Relaxed structures from a DFT study of interstitial C near the interface of amorphous HfO2 on amorphous InGaZn4O7

They can include metastable forms and reference structures, such as a clean host or a free molecule. Learned potentials proposed many of the starting structures, and made any amorphous part.

A periodic cell (CGa11Hf40In11O157Zn44, charge +2), relaxed in r2SCAN:
264
Lattice="11 0 0 0 11 0 0 0 26.5684" pbc="T T T"
O 4.429 8.59 0.088
O 10.948 7.147 0.549
O 2.936 6.489 0.63
O 9.751 9.541 0.819
In 1.522 2.502 0.971
O 6.768 9.012 0.958
Zn 7.357 7.154 1.138
Zn 0.244 10.758 1.086
O 6.198 5.587 1.31
O 5.175 0.012 1.528
Zn 5.903 1.827 1.486
O 1.246 4.49 1.475
Zn 2.918 8.378 1.457
O 1.912 9.96 1.581
In 8.024 10.521 1.616
O 10.888 1.563 2.033
Zn 4.436 6.02 1.966
Zn 3.361 0.054 2.248
Zn 10.186 7.926 2.199
O 7.829 1.464 2.296
O 2.665 1.85 2.573
O 5.39 3.3 2.584
Zn 5.574 9.153 2.595
O 8.919 4.136 2.694
Zn 6.941 4.396 2.713
Ga 9.325 2.374 2.8
O 8.44 7.276 2.791
O 4.269 7.801 2.867
Zn 1.469 5.183 3.23
O 3.453 5.434 3.596
O 7.094 9.982 3.607
O 0.12 6.52 3.651
Zn 0.999 1.845 3.789
In 3.765 3.249 3.804
O 10.288 9.182 3.906
In 9.059 5.726 4.147
O 4.061 10.536 4.053
Zn 5.839 0.256 4.429
O 9.991 1.872 4.526
O 1.73 3.551 4.454
Zn 8.249 8.725 4.529
O 7.109 4.885 4.637
Ga 3.639 7.041 4.616
O 2.218 8.349 4.578
Zn 10.18 10.934 4.749
Ga 0.429 7.959 4.774
O 1.306 0.288 5.125
O 5.064 2.064 5.051
Ga 2.773 10.016 5.196
Zn 6.416 3.359 5.504
O 8.303 7.195 5.697
O 5.085 7.382 5.699
Zn 1.064 4.69 5.947
O 10.071 4.958 5.884
Zn 9.59 3.064 6.133
Zn 6.551 6.141 6.123
O 8.922 10.361 6.115
O 2.416 6.081 6.264
O 6.044 10.842 6.412
O 0.117 7.918 6.579
Ga 1.206 1.334 6.687
O 7.804 2.402 6.747
Zn 5.404 8.975 6.745
Zn 4.698 1.298 6.789
O 0.482 2.984 6.945
O 5.378 4.488 6.894
O 3.328 9.472 6.904
Ga 7.732 0.485 6.965
O 2.879 1.111 7.432
In 9.496 6.556 7.362
Zn 10.237 9.539 7.397
Zn 3.729 5.269 7.484
Zn 2.009 7.635 7.555
O 0.107 0.285 7.731
O 7.657 5.496 7.99
O 6.389 8.312 8.342
In 6.61 3.625 8.437
O 5.256 1.999 8.524
Ga 2.685 10.427 8.481
O 7.748 0.247 8.775
Zn 0.642 3.855 8.752
O 10.722 5.562 8.783
O 3.506 6.858 8.843
O 9.443 8.361 8.774
O 1.476 9.056 8.844
O 2.615 4.111 8.888
Zn 3.329 2.325 9.237
Zn 4.656 8.319 9.401
Ga 0.246 0.886 9.477
Zn 5.774 0.506 9.612
In 6.765 6.42 9.627
O 4.223 10.212 9.599
O 10.686 2.559 9.848
In 7.746 9.312 9.806
O 2.052 0.722 9.856
O 5.361 4.864 10.067
In 10.997 8.892 10.348
O 7.381 3.078 10.426
In 3.285 5.466 10.437
O 10.143 10.824 10.439
Zn 8.27 1.312 10.49
Ga 10.316 5.887 10.527
O 6.044 7.967 10.835
O 8.453 6.088 10.91
O 4.07 2.05 11.061
O 6.896 10.933 11.1
O 0.565 7.077 11.17
Zn 5.574 3.288 11.361
O 8.942 8.818 11.525
In 3.355 10.931 11.514
Zn 8.434 4.226 11.638
Zn 10.753 2.572 11.808
O 10.441 4.507 11.765
O 1.623 9.721 11.971
O 2.317 4.49 12.095
O 3.703 6.828 12.119
Zn 9.426 10.564 12.283
O 9.081 1.53 12.366
Zn 2.041 7.883 12.374
Zn 2.725 2.591 12.481
Ga 5.176 7.902 12.51
Zn 8.321 7.34 12.588
O 4.697 9.678 12.65
Zn 6.381 10.75 12.948
O 0.996 1.792 13.03
Zn 0.608 5.304 13.147
O 5.107 3.905 13.194
O 3.652 0.905 13.441
O 6.512 6.983 13.406
O 8.167 4.072 13.545
Zn 3.554 5.17 13.467
Zn 1.094 10.73 13.662
O 6.564 1.56 13.802
Zn 6.475 5.028 13.941
O 10.217 9.87 13.92
Ga 8.287 2.256 13.952
O 9.501 6.611 13.97
O 1.413 6.935 13.951
O 7.161 9.524 14.251
Zn 10.778 8.001 14.378
Hf 4.78 2.176 14.642
Zn 4.002 10.13 14.602
O 10.908 4.223 14.695
O 2.858 3.064 14.769
O 4.472 8.125 14.86
O 2.182 9.428 14.895
Hf 0.923 2.494 15.078
O 9.507 1.62 15.238
O 3.328 5.571 15.297
Hf 8.732 10.263 15.349
Hf 9.242 5.166 15.391
O 1.062 0.593 15.526
Hf 6.481 7.839 15.48
O 7.208 5.89 15.582
Hf 2.631 7.416 15.679
O 4.701 0.64 15.997
O 5.151 3.599 16.093
O 7.999 3.672 16.135
O 8.436 8.354 16.139
O 7.499 0.553 16.34
O 0.613 7.988 16.267
Hf 1.244 10.022 16.712
O 10.154 10.025 16.703
O 1.547 3.057 16.935
Hf 3.246 4.255 16.857
O 5.428 6.751 17.049
O 5.953 9.264 16.976
O 9.713 6.061 17.146
Hf 8.703 2.071 17.257
Hf 6.491 4.844 17.312
O 2.926 8.713 17.303
Hf 10.009 8.03 17.542
Hf 5.892 0.222 17.552
O 2.535 6.044 17.664
O 10.036 3.555 17.789
O 2.386 0.347 17.933
Hf 4.656 8.219 18.171
O 10.277 1.193 18.384
O 4.785 4.455 18.379
O 7.486 3.349 18.517
O 0.305 9.61 18.673
O 7.691 0.719 18.774
O 7.576 6.048 18.76
Hf 0.632 2.802 18.853
O 8.7 8.819 18.932
O 4.896 10.105 18.997
C 2.027 0.725 19.05
O 2.483 3.772 19.066
Hf 9.201 4.877 19.147
O 5.222 1.689 19.19
O 0.432 7.246 19.31
Hf 9.469 10.72 19.53
Hf 1.902 5.819 19.586
O 0.218 4.705 19.671
O 5.669 7.555 19.822
Hf 4.252 3.419 20.025
O 2.348 10.785 20.078
Hf 7.285 2.161 20.344
O 2.911 7.738 20.287
Hf 7.692 7.686 20.255
Hf 1.123 8.827 20.318
Hf 4.523 0.194 20.595
O 8.837 3.574 20.617
O 9.079 6.38 20.846
O 0.403 2.273 20.868
O 8.936 1.051 20.971
O 3.455 5.156 21.04
O 10.978 10.497 21.013
O 5.959 3.622 21.081
O 3.425 1.834 21.203
O 8.394 9.544 21.306
O 6.298 0.592 21.371
Hf 4.66 7.495 21.603
Hf 1.577 0.966 21.814
O 4.707 9.592 21.846
O 10.951 8.174 22.013
O 6.7 8.045 22.138
Hf 9.713 2.525 22.18
O 1.219 6.072 22.278
O 5.653 5.975 22.562
Hf 10.019 6.25 22.64
O 7.655 2.551 22.67
Hf 9.916 9.958 22.75
Hf 6.67 10.073 22.67
O 1.873 9.791 22.775
Hf 6.393 4.193 23.018
O 10.239 4.297 22.97
Hf 2.776 4.854 22.984
O 10.962 0.983 23.106
O 1.651 3.308 23.052
O 3.475 7.269 23.26
Hf 1.488 7.838 23.431
O 8.117 5.547 23.47
O 4.504 3.618 23.625
O 8.302 10.897 23.622
O 8.942 8.124 23.661
O 2.446 1.108 23.751
Hf 7.052 7.175 24.114
O 5.751 0.751 24.179
O 9.532 2.269 24.548
O 6.121 9.026 24.471
Hf 0.656 2.466 24.612
O 10.987 6.779 24.557
O 10.939 9.551 24.555
Hf 7.628 1.538 24.697
Zn 9.14 4.255 24.8
O 2.425 5.667 24.84
Hf 4.093 1.988 24.862
Hf 1.913 10.499 24.866
O 7.198 3.615 24.998
O 5.587 6.141 25.199
O 2.25 8.508 25.207
Hf 3.854 7.142 25.439
O 3.692 0.063 25.718
O 2.419 2.906 25.731
O 10.943 4.101 25.7
Hf 9.871 8.157 25.66
O 8.162 7.142 25.9
O 0.812 0.843 26.008
Hf 5.547 10.196 26.126
O 7.326 0.403 26.321
Zn 5.958 4.446 26.301
O 5.188 2.622 26.381
Hf 1.07 5.645 26.403

A periodic cell (CGa11Hf40In11O157Zn44, charge +2), relaxed in r2SCAN:
264
Lattice="11 0 0 0 11 0 0 0 26.5684" pbc="T T T"
O 4.416 8.541 0.076
O 2.943 6.406 0.65
O 10.945 7.082 0.595
O 9.699 9.458 0.92
In 1.417 2.487 0.973
O 6.737 8.937 0.971
Zn 7.332 7.091 1.149
Zn 0.117 10.751 1.111
O 1.906 9.969 1.212
O 6.158 5.543 1.318
Zn 2.875 8.335 1.407
Zn 5.881 1.756 1.511
O 1.223 4.465 1.512
O 5.165 10.942 1.547
In 7.973 10.441 1.686
Zn 4.404 5.965 1.991
Zn 3.309 0.022 2.138
O 10.809 1.514 2.077
Zn 10.148 7.87 2.227
O 7.761 1.39 2.375
O 2.593 1.793 2.548
O 5.317 3.268 2.528
Zn 5.51 9.095 2.584
O 8.863 4.083 2.686
Zn 6.886 4.343 2.709
Ga 9.254 2.324 2.844
O 8.402 7.225 2.804
O 4.179 7.771 2.849
Zn 1.442 5.167 3.252
O 3.425 5.393 3.619
O 7.019 9.908 3.629
O 0.086 6.496 3.666
Zn 0.95 1.821 3.788
In 3.709 3.196 3.771
O 10.251 9.163 3.915
O 3.972 10.535 3.989
In 9.019 5.68 4.136
Zn 5.764 0.226 4.38
O 1.696 3.512 4.458
Zn 8.211 8.698 4.547
O 9.945 1.853 4.562
O 7.064 4.859 4.616
Ga 3.575 7.016 4.618
O 2.166 8.346 4.551
Ga 0.387 7.941 4.782
Zn 10.148 10.913 4.76
O 5.029 2.044 5.017
O 1.255 0.267 5.116
Ga 2.729 10.008 5.176
Zn 6.372 3.339 5.49
O 8.267 7.163 5.687
O 5.046 7.374 5.664
Zn 1.04 4.679 5.938
O 10.045 4.94 5.867
Zn 6.511 6.13 6.087
O 8.879 10.332 6.107
Zn 9.56 3.056 6.151
O 2.383 6.092 6.237
O 6.002 10.831 6.372
O 0.089 7.92 6.586
Ga 1.174 1.335 6.664
O 7.764 2.392 6.729
Zn 5.371 8.965 6.706
Zn 4.674 1.287 6.761
Ga 7.688 0.474 6.927
O 0.462 2.985 6.942
O 5.353 4.494 6.866
O 3.29 9.461 6.88
In 9.473 6.551 7.331
O 2.854 1.105 7.386
Zn 10.209 9.548 7.396
Zn 3.709 5.285 7.454
Zn 1.985 7.657 7.549
O 0.072 0.299 7.718
O 7.655 5.481 7.957
O 6.372 8.317 8.29
In 6.586 3.634 8.408
O 5.237 2.001 8.491
Ga 2.672 10.441 8.463
O 7.719 0.249 8.739
Zn 0.661 3.87 8.735
O 10.725 5.569 8.724
O 3.493 6.896 8.811
O 9.409 8.363 8.765
O 1.447 9.086 8.837
O 2.624 4.136 8.85
Zn 3.331 2.349 9.181
Zn 4.657 8.352 9.37
Ga 0.251 0.909 9.459
Zn 5.785 0.518 9.584
In 6.764 6.44 9.565
O 4.223 10.244 9.558
O 2.063 0.771 9.822
O 10.702 2.586 9.832
In 7.72 9.326 9.789
O 5.359 4.892 9.997
In 10.944 8.925 10.327
Zn 8.282 1.352 10.427
O 7.379 3.11 10.388
In 3.307 5.507 10.406
O 10.12 10.87 10.411
Ga 10.288 5.896 10.451
O 6.083 7.995 10.783
O 8.438 6.118 10.87
O 4.075 2.117 11.029
O 0.524 7.095 11.118
O 6.925 10.98 11.086
Zn 5.596 3.365 11.345
In 3.381 0.003 11.498
O 8.942 8.856 11.508
Zn 8.419 4.257 11.621
O 10.417 4.541 11.715
Zn 10.753 2.619 11.789
O 1.642 9.78 11.873
O 2.258 4.646 12.021
O 3.746 6.886 12.074
Zn 2.107 7.939 12.138
Zn 9.345 10.625 12.247
O 9.08 1.607 12.311
Zn 2.729 2.728 12.311
Zn 8.335 7.36 12.55
Ga 5.204 7.971 12.455
O 4.729 9.732 12.524
Zn 6.354 10.814 12.934
O 1.034 1.743 12.969
Zn 0.503 5.583 13.039
O 5.165 4.066 13.124
O 6.527 7.091 13.407
O 3.774 0.923 13.457
O 8.182 4.13 13.542
Zn 3.485 5.196 13.541
Zn 1.064 10.771 13.525
O 6.541 1.653 13.741
O 1.399 7.254 13.797
Ga 8.27 2.308 13.889
O 9.598 6.657 13.881
O 10.231 10.014 13.87
Zn 6.501 5.129 13.955
O 2.971 3.235 14.247
O 7.204 9.64 14.252
Zn 10.719 8.158 14.391
Hf 4.818 2.313 14.606
O 10.95 4.303 14.555
Zn 4.048 10.348 14.644
Hf 1.121 2.739 14.848
O 4.485 8.394 14.81
O 2.086 9.963 14.99
O 9.367 1.57 15.177
O 3.188 5.913 15.347
Hf 9.302 5.23 15.362
Hf 2.573 7.839 15.438
Hf 8.779 10.402 15.351
Hf 6.544 7.942 15.466
O 7.325 5.98 15.554
O 4.744 0.832 16.05
O 5.165 3.868 15.972
O 0.88 1.244 16.091
O 8.487 8.421 16.105
O 8.118 3.738 16.191
O 0.651 8.039 16.216
O 7.497 0.568 16.426
O 1.926 3.594 16.537
O 10.232 10.101 16.665
Hf 3.528 4.761 17.008
O 5.46 6.668 16.971
O 5.928 9.212 16.978
Hf 1.306 10.392 16.993
O 9.8 6.095 17.082
O 2.918 8.911 17.227
Hf 8.791 2.051 17.277
Hf 6.653 4.87 17.298
Hf 10.071 8.07 17.476
Hf 5.873 0.174 17.589
O 10.244 3.533 17.826
Hf 1.096 2.403 18.021
Hf 4.554 8.067 18.143
O 3.085 6.381 18.189
O 2.11 0.725 18.263
O 10.277 1.123 18.399
O 5.038 4.375 18.451
O 7.654 3.296 18.56
O 0.3 9.51 18.712
O 7.687 0.634 18.831
O 7.693 5.96 18.77
O 2.55 3.888 18.857
O 8.737 8.768 18.937
O 4.805 9.992 18.957
O 5.225 1.6 19.18
Hf 9.241 4.712 19.24
O 0.491 7.045 19.382
Hf 9.46 10.682 19.587
Hf 1.989 5.799 19.824
O 5.681 7.526 19.809
Hf 4.232 3.294 19.976
C 0.563 3.083 20.102
O 0.271 4.374 20.239
Hf 7.738 7.637 20.262
Hf 7.241 2.061 20.368
Hf 1.109 8.784 20.392
Hf 4.379 0.058 20.53
O 2.858 7.606 20.573
O 2.469 10.312 20.674
O 8.749 3.568 20.79
O 9.139 6.319 20.86
O 8.948 1.058 20.991
O 3.277 1.745 21.11
O 0.372 2.345 21.113
O 5.895 3.503 21.104
O 3.457 4.927 21.096
O 10.966 10.438 21.096
O 6.222 0.514 21.349
O 8.429 9.515 21.332
Hf 4.706 7.509 21.64
O 4.755 9.529 21.909
Hf 1.643 0.669 21.955
O 6.765 7.985 22.142
O 10.99 8.094 22.104
O 1.275 5.962 22.293
Hf 9.531 2.416 22.397
O 5.637 5.923 22.557
Hf 10.071 6.115 22.659
Hf 6.681 10.048 22.66
O 7.528 2.431 22.759
Hf 9.929 9.885 22.88
Hf 6.385 4.155 23.018
O 10.922 0.955 23.129
O 1.75 3.238 23.138
O 10.289 4.158 23.112
Hf 2.861 4.755 23.05
O 1.732 9.739 23.117
O 3.54 7.258 23.339
O 8.145 5.492 23.433
Hf 1.54 7.72 23.498
O 8.298 10.904 23.636
O 4.551 3.539 23.69
O 8.954 8.092 23.719
O 2.391 0.98 23.885
Hf 7.084 7.12 24.119
O 5.736 0.621 24.229
O 6.146 8.946 24.48
O 9.47 2.201 24.616
Hf 0.65 2.418 24.612
O 10.978 6.701 24.579
Hf 7.539 1.498 24.793
O 2.422 5.631 24.849
O 10.795 9.611 24.785
Hf 4.055 1.907 24.906
Zn 9.146 4.213 24.913
O 7.236 3.617 25.03
O 5.602 6.059 25.192
Hf 1.87 10.384 25.155
O 2.151 8.35 25.336
Hf 3.886 7.064 25.464
Hf 9.857 8.082 25.715
O 3.713 0.019 25.802
O 2.444 2.859 25.776
O 10.957 4.023 25.777
O 8.152 7.04 25.924
O 0.744 0.883 26.089
Hf 5.568 10.126 26.113
O 5.301 2.501 26.339
Zn 5.965 4.386 26.317
O 7.335 0.313 26.38
Hf 1.079 5.61 26.427

A periodic cell (CGa11Hf40In11O157Zn44, charge +3, net moment 1 μB), relaxed in r2SCAN:
264
Lattice="11 0 0 0 11 0 0 0 26.5684" pbc="T T T"
O 4.451 8.565 0.071
O 2.95 6.461 0.618
O 10.958 7.143 0.552
O 9.754 9.537 0.832
In 1.533 2.504 0.986
O 6.773 9.006 0.979
Zn 0.234 10.76 1.115
Zn 7.365 7.15 1.156
O 6.206 5.584 1.306
Zn 2.938 8.366 1.446
O 5.193 0.009 1.537
Zn 5.907 1.828 1.508
O 1.235 4.489 1.475
O 1.95 9.971 1.455
In 8.029 10.518 1.635
O 10.893 1.56 2.042
Zn 4.443 6 1.973
Zn 3.368 0.047 2.235
Zn 10.189 7.912 2.208
O 7.831 1.464 2.299
O 2.67 1.838 2.58
O 5.383 3.311 2.583
Zn 5.578 9.143 2.628
O 8.921 4.135 2.695
Zn 6.945 4.393 2.716
Ga 9.327 2.374 2.808
O 8.443 7.274 2.801
O 4.265 7.792 2.857
Zn 1.465 5.181 3.231
O 3.449 5.429 3.595
O 7.096 9.981 3.62
O 0.119 6.521 3.652
Zn 1 1.843 3.798
In 3.763 3.247 3.812
O 10.296 9.185 3.904
O 4.061 10.523 4.041
In 9.061 5.723 4.154
Zn 5.835 0.259 4.43
O 9.99 1.871 4.532
O 1.728 3.549 4.453
Zn 8.255 8.729 4.547
O 7.11 4.882 4.638
Ga 3.631 7.034 4.617
O 2.217 8.351 4.566
Ga 0.43 7.958 4.777
Zn 10.182 10.933 4.756
O 1.31 0.287 5.126
O 5.064 2.061 5.052
Ga 2.776 10.013 5.195
Zn 6.417 3.357 5.505
O 8.305 7.191 5.703
O 5.087 7.383 5.684
Zn 1.066 4.688 5.948
O 10.075 4.956 5.888
Zn 9.59 3.063 6.139
Zn 6.549 6.14 6.117
O 8.921 10.354 6.115
O 2.418 6.082 6.255
O 6.041 10.842 6.412
O 0.119 7.917 6.581
Ga 1.206 1.333 6.689
O 7.803 2.398 6.749
Zn 5.407 8.974 6.729
Zn 4.697 1.299 6.793
O 0.484 2.982 6.948
O 5.38 4.487 6.895
O 3.327 9.468 6.903
Ga 7.731 0.481 6.962
O 2.878 1.109 7.434
In 9.499 6.551 7.362
Zn 10.238 9.536 7.397
Zn 3.727 5.265 7.478
Zn 2.006 7.633 7.554
O 0.107 0.282 7.732
O 7.665 5.484 7.988
O 6.392 8.307 8.325
In 6.614 3.618 8.433
O 5.252 1.999 8.53
Ga 2.681 10.426 8.479
O 7.744 0.245 8.774
Zn 0.638 3.857 8.753
O 10.727 5.568 8.789
O 3.505 6.856 8.835
O 9.444 8.359 8.779
O 2.613 4.111 8.888
O 1.478 9.052 8.851
Zn 3.325 2.324 9.235
Zn 4.654 8.322 9.369
Ga 0.241 0.887 9.476
Zn 5.774 0.498 9.602
In 6.761 6.417 9.607
O 4.22 10.21 9.599
O 10.681 2.56 9.848
In 7.746 9.31 9.798
O 2.047 0.722 9.857
O 5.357 4.868 10.075
In 10.992 8.895 10.345
O 7.374 3.075 10.428
In 3.282 5.467 10.429
O 10.139 10.828 10.443
Zn 8.264 1.311 10.487
Ga 10.306 5.893 10.528
O 6.048 7.973 10.81
O 8.441 6.094 10.908
O 4.056 2.052 11.071
O 6.89 10.933 11.101
O 0.546 7.085 11.19
Zn 5.566 3.287 11.356
O 8.931 8.825 11.531
In 3.349 10.933 11.508
Zn 8.425 4.23 11.628
Zn 10.741 2.576 11.803
O 10.43 4.511 11.766
O 1.616 9.73 11.979
O 2.309 4.498 12.098
O 3.694 6.835 12.116
Zn 9.415 10.568 12.282
O 9.073 1.534 12.372
Zn 2.033 7.891 12.373
Zn 2.713 2.598 12.471
Ga 5.174 7.91 12.459
Zn 8.297 7.342 12.574
O 4.682 9.674 12.654
Zn 6.366 10.756 12.942
O 0.988 1.801 13.035
Zn 0.613 5.308 13.133
O 5.09 3.906 13.196
O 6.477 7.002 13.407
O 3.639 0.902 13.456
O 8.153 4.086 13.541
Zn 3.551 5.188 13.459
Zn 1.084 10.745 13.657
O 6.551 1.565 13.803
Ga 8.272 2.267 13.946
Zn 6.455 5.04 13.927
O 10.204 9.884 13.935
O 9.467 6.626 13.97
O 1.402 6.944 13.956
Zn 10.761 8.004 14.344
O 7.131 9.536 14.263
Hf 4.767 2.183 14.639
Zn 3.974 10.137 14.596
O 10.896 4.241 14.688
O 2.845 3.071 14.795
O 4.438 8.158 14.924
O 2.148 9.431 14.894
Hf 0.894 2.504 15.067
O 9.51 1.651 15.236
O 3.317 5.588 15.292
Hf 8.707 10.269 15.345
Hf 9.215 5.167 15.365
Hf 6.451 7.85 15.475
O 1.054 0.608 15.55
O 7.178 5.901 15.575
Hf 2.608 7.428 15.686
O 4.687 0.664 16.02
O 5.134 3.612 16.096
O 7.964 3.674 16.122
O 8.41 8.363 16.139
O 7.49 0.581 16.324
O 0.572 8.004 16.259
Hf 1.189 10.008 16.69
O 10.107 10.046 16.736
Hf 3.229 4.256 16.829
O 1.506 3.086 16.928
O 5.957 9.282 16.998
O 9.667 6.068 17.134
O 5.408 6.763 17.061
Hf 8.699 2.09 17.237
Hf 6.468 4.858 17.301
O 2.884 8.756 17.33
Hf 5.896 0.243 17.549
Hf 9.96 8.026 17.523
O 2.518 6.043 17.665
O 10.005 3.601 17.76
O 2.377 0.469 17.93
Hf 4.642 8.245 18.164
O 10.315 1.224 18.361
O 4.764 4.465 18.38
O 7.489 3.395 18.52
O 0.344 9.626 18.674
O 7.725 0.747 18.758
Hf 0.575 2.874 18.815
O 7.549 6.087 18.765
O 8.722 8.838 18.952
O 4.845 10.147 18.987
C 2.138 0.523 19.111
O 2.471 3.728 19.063
Hf 9.164 4.916 19.135
O 5.264 1.703 19.193
O 0.396 7.215 19.295
Hf 9.507 10.743 19.516
Hf 1.91 5.796 19.583
O 0.204 4.714 19.654
O 5.658 7.616 19.822
Hf 4.263 3.417 20.011
O 2.385 10.692 20.058
Hf 7.321 2.183 20.337
O 2.884 7.716 20.297
Hf 7.687 7.707 20.266
Hf 1.078 8.744 20.319
Hf 4.617 0.208 20.628
O 8.893 3.562 20.58
O 0.487 2.19 20.793
O 9.068 6.384 20.844
O 8.976 1.054 20.957
O 3.437 5.122 21.033
O 0.011 10.471 21.015
O 5.962 3.606 21.082
O 3.415 1.774 21.166
O 8.409 9.542 21.324
O 6.374 0.591 21.371
Hf 4.669 7.496 21.614
Hf 1.596 0.914 21.89
O 4.732 9.606 21.858
O 10.949 8.162 22.026
Hf 9.749 2.53 22.164
O 6.705 8.037 22.151
O 1.226 6.07 22.27
O 5.65 5.958 22.52
O 7.701 2.581 22.645
Hf 10.013 6.257 22.646
Hf 6.707 10.063 22.694
O 1.881 9.802 22.801
Hf 9.932 9.955 22.761
O 10.243 4.308 22.94
O 1.631 3.255 23.023
Hf 6.393 4.192 23.019
Hf 2.749 4.816 22.975
O 10.958 0.985 23.1
O 3.49 7.288 23.266
Hf 1.499 7.832 23.446
O 8.121 5.552 23.471
O 4.494 3.605 23.612
O 8.328 10.909 23.624
O 8.947 8.138 23.674
O 2.444 1.089 23.802
Hf 7.071 7.178 24.139
O 5.773 0.775 24.153
O 9.546 2.277 24.541
O 6.159 9.035 24.482
Hf 0.661 2.447 24.635
O 10.987 6.777 24.555
O 10.954 9.55 24.568
Hf 7.64 1.536 24.704
Zn 9.15 4.253 24.787
O 2.419 5.659 24.814
Hf 4.115 1.987 24.88
Hf 1.94 10.479 24.947
O 7.204 3.611 24.985
O 5.6 6.116 25.174
O 2.25 8.477 25.228
Hf 3.866 7.114 25.436
O 3.733 0.06 25.732
O 2.43 2.909 25.739
O 10.954 4.101 25.684
Hf 9.883 8.161 25.674
O 8.171 7.144 25.913
O 0.813 0.845 26.025
Hf 5.574 10.177 26.154
O 7.35 0.391 26.317
Zn 5.982 4.438 26.308
O 5.212 2.617 26.388
Hf 1.077 5.642 26.403
